Formula & Case & Theory & Remark & Thermochemical threshold Eth(0 K) [eV] \\
\hline
gas-phase dissociative electron attachment e⁻ + Sb(NHMe)3 → Sb(NHMe)2 + NHMe⁻ & - & ωB97M-V//ωB97X-D3(BJ) & not checked against measurements & 2.21 \\
gas-phase dissociative ionization e⁻ + Te(NEt2)(OH) → Te(OH)⁺ + NEt2 + 2 e⁻ & - & r²SCAN-D4//ωB97X-D3(BJ) & not checked against measurements & 10.30 \\
electron-impact fragmentation of WBr₆ gas into the cation WBr₅⁺ and the atomic anion Br⁻ & - & CCSD(T)//ωB97X-D3(BJ) & not checked against measurements; some of this molecule's thresholds have a large triples correction & 6.30 \\
the gas-phase dissociative ionization e⁻ + Ni(NMe2)2 → Ni(NMe2) + NMe2⁺ (rearranged) + 2 e⁻ & - & B2GP-PLYP-D3(BJ)//ωB97X-D3(BJ) & not checked against measurements; a ground state's spin is unsure; spin-contaminated; an electronic state is unsure & 9.03 \\
the gas-phase ion-pair formation e⁻ + Zr(vinyl)(NMe2)3 → Zr(vinyl)(NMe2)2⁺ + NMe2⁻ + e⁻ & - & PBE0-D3(BJ)//ωB97X-D3(BJ) & not checked against measurements & 8.56 \\
gas-phase dissociative ionization e⁻ + SiBr(NMe2)2 → Si(NMe2)2⁺ + Br + 2 e⁻ & - & CCSD(T)//ωB97X-D3(BJ) & not checked against measurements & 9.67 \\
the gas-phase dissociative ionization e⁻ + LaEt2(NH2) → LaEt2 + NH2⁺ + 2 e⁻ & - & ωB97M-V//ωB97X-D3(BJ) & not checked against measurements & 15.29 \\
the gas-phase dissociative electron attachment e⁻ + As(NH2)(NHtBu)2 → As(NHtBu)2⁻ + NH2 & - & r²SCAN-D4//ωB97X-D3(BJ) & not checked against measurements & 1.95 \\
the gas-phase dissociative ionization e⁻ + Ge(hmds)(OH) → Ge(OH)⁺ + hmds + 2 e⁻ & hmds: bis(trimethylsilyl)amido & B2GP-PLYP-D3(BJ)//ωB97X-D3(BJ) & not checked against measurements & 10.90 \\
gas-phase dissociative ionization e⁻ + MgCpPh → MgCp⁺ + Ph + 2 e⁻ & - & r²SCAN-D4//ωB97X-D3(BJ) & not checked against measurements & 9.47 \\
gas-phase dissociative ionization e⁻ + MoO2(NMe2) → MoO2 + NMe2⁺ (rearranged) + 2 e⁻ & - & B2GP-PLYP-D3(BJ)//ωB97X-D3(BJ) & not checked against measurements & 9.74 \\
gas-phase dissociative ionization e⁻ + LaCl3(NCMe) → LaCl2(NCMe) + Cl⁺ + 2 e⁻ & NCMe: acetonitrile & CCSD(T)//ωB97X-D3(BJ) & not checked against measurements & 18.02 \\
gas-phase dissociative electron attachment e⁻ + Co(CO)(NO)(PMe3) → Co(CO)(NO)⁻ + PMe3 & - & r²SCAN-D4//ωB97X-D3(BJ) & not checked against measurements & 0.40 \\
gas-phase ion-pair formation e⁻ + Hf(NMe2)(OH)3 → Hf(NMe2)(OH)2⁺ + OH⁻ + e⁻ & - & CCSD(T)//ωB97X-D3(BJ) & not checked against measurements & 9.83 \\
gas-phase dissociative ionization e⁻ + Mo(vtms)(CO)4 → Mo(vtms)(CO)3⁺ + CO + 2 e⁻ & vtms: vinyltrimethylsilane & B2GP-PLYP-D3(BJ)//ωB97X-D3(BJ) & not checked against measurements; a structure keeps a stray imaginary mode & 8.71 \\
gas-phase dissociative electron attachment e⁻ + VO(OEt)3 → V(OEt)3⁻ + O & - & PBE0-D3(BJ)//ωB97X-D3(BJ) & not checked against measurements & 5.11 \\
gas-phase dissociative electron attachment e⁻ + YCp2(SH) → YCp(SH)⁻ + Cp & - & B2GP-PLYP-D3(BJ)//ωB97X-D3(BJ) & not checked against measurements & 3.95 \\
the gas-phase ion-pair formation e⁻ + LaCl3(CO) → LaCl3⁻ + CO⁺ + e⁻ & - & CCSD(T)//ωB97X-D3(BJ) & not checked against measurements & 12.98 \\
gas-phase dissociative ionization e⁻ + Ge(allyl)2 → Ge(allyl)⁺ + allyl + 2 e⁻ & - & CCSD(T)//ωB97X-D3(BJ) & not checked against measurements & 8.78 \\
gas-phase dissociative ionization e⁻ + CoCp(PMe3) → Co(PMe3)⁺ + Cp + 2 e⁻ & - & B2GP-PLYP-D3(BJ)//ωB97X-D3(BJ) & not checked against measurements & 9.29 \\
gas-phase ion-pair formation e⁻ + Hf(OMe)4(thf) → Hf(OMe)4⁻ + THF⁺ + e⁻ & thf: tetrahydrofuran & B2GP-PLYP-D3(BJ)//ωB97X-D3(BJ) & not checked against measurements & 10.76 \\
gas-phase dissociative ionization e⁻ + LaCp2(SiH3) → LaCp2⁺ + SiH3 + 2 e⁻ & - & PBE0-D3(BJ)//ωB97X-D3(BJ) & not checked against measurements & 7.15 \\
gas-phase dissociative electron attachment e⁻ + Si(allyl)Cl3 → Si(allyl)Cl2⁻ + Cl & - & CCSD(T)//ωB97X-D3(BJ) & not checked against measurements & 2.39 \\
gas-phase dissociative electron attachment e⁻ + Nb(O)HEt2 → NbHEt2⁻ (rearranged) + O & - & PBE0-D3(BJ)//ωB97X-D3(BJ) & not checked against measurements & 7.04 \\
gas-phase dissociative ionization e⁻ + SbCl3(SMe2) → SbCl2(SMe2)⁺ + Cl + 2 e⁻ & - & B2GP-PLYP-D3(BJ)//ωB97X-D3(BJ) & not checked against measurements & 9.66 \\
the gas-phase ion-pair formation e⁻ + SbCl2(NMe2) → SbCl2⁻ + NMe2⁺ (rearranged) + e⁻ & - & PBE0-D3(BJ)//ωB97X-D3(BJ) & not checked against measurements; a ground state's spin is unsure & 6.39 \\
gas-phase dissociative electron attachment e⁻ + SbCl3(NMe3) → SbCl2(NMe3)⁻ + Cl & - & PBE0-D3(BJ)//ωB97X-D3(BJ) & not checked against measurements & 1.92 \\
gas-phase dissociative ionization e⁻ + As(iPr)3 → As(iPr)2⁺ + iPr + 2 e⁻ & - & B2GP-PLYP-D3(BJ)//ωB97X-D3(BJ) & not checked against measurements & 9.60 \\
gas-phase ion-pair formation e⁻ + AlCl(NMe2) → AlCl⁻ + NMe2⁺ (rearranged) + e⁻ & - & ωB97M-V//ωB97X-D3(BJ) & not checked against measurements & 7.44 \\
dissociative electron ionization of gas-phase WF₆(thf) in which the charge goes to the released oxolane, with neutral WF₆ and 2 outgoing electrons & thf: tetrahydrofuran & PBE0-D3(BJ)//ωB97X-D3(BJ) & not checked against measurements & 9.23 \\
gas-phase dissociative electron attachment e⁻ + AsMe2(SiMe3) → AsMe2⁻ + SiMe3 & - & B2GP-PLYP-D3(BJ)//ωB97X-D3(BJ) & not checked against measurements & 2.23 \\
formation of the W(PF₃)₃⁺/PF₃⁻ ion pair in electron collisions with free W(PF₃)₄ molecules & - & ωB97M-V//ωB97X-D3(BJ) & not checked against measurements & 10.10 \\